We ran PBEsol on ordered Si0.5Ge0.5 (R-3m, rhombohedral) (+2% uniaxial strain along [11-20]) and found that its total energy per atom referenced to zero strain is 3.640 meV per atom and its uniaxial stress σ (positive in tension) is 2.710 GPa.
We ran PET-OMat-S (machine-learned potential) on CoIr (R-3m, rhombohedral) (+1.2% uniaxial strain along [11-20]) and found that its total energy per atom referenced to zero strain is 2.161 meV per atom and its uniaxial stress σ (positive in tension) is 4.384 GPa.
When Co3PtGeSi3 (Pm, monoclinic) (-1.2% biaxial strain in the (001) plane) is calculated with vdW-DF-cx (remark: doubtful: it includes the strain energy of another functional's geometry), the total energy per atom referenced to zero strain is 2.295 meV per atom.
We ran SevenNet-l3i5 (machine-learned potential) on a sheet of NbHfS4 (+2.4% uniaxial strain along a shortest lattice vector, other dimensions held) and found that its total energy per atom referenced to zero strain is 4.432 meV per atom and its uniaxial stress (tension positive) is 1.625 N/m.
We ran MACE-MPA-0+D3(BJ) (machine-learned potential) on alpha-beryllium chloride (Ibam, orthorhombic) (+2% biaxial strain in the (100) plane, other dimensions held) and found that its total energy per atom referenced to zero strain is 2.493 meV per atom and its mean biaxial stress (tension positive) is 0.814 GPa.
We ran PBE on ordered Zr0.5Ti0.5O2 (Pmma, orthorhombic) (-1.5% biaxial strain in the (001) plane) and found that its total energy per atom referenced to zero strain is 4.607 meV per atom and its mean biaxial stress (tension positive) is -3.751 GPa.
We ran PET-OMAD-S (machine-learned potential) on Sc2InN3 (Immm) (-1.2% biaxial strain in the (001) plane) and found that its total energy per atom referenced to zero strain is 4.356 meV per atom and its mean biaxial stress (tension positive) is -5.088 GPa.
When Ga3Pd2La (P6/mmm, hexagonal) (+1.2% biaxial strain in the (10-10) plane) is calculated with CHGNet 0.3.0 (machine-learned potential), the total energy per atom referenced to zero strain is 0.580 meV per atom and the mean biaxial stress (tension positive) is 0.454 GPa.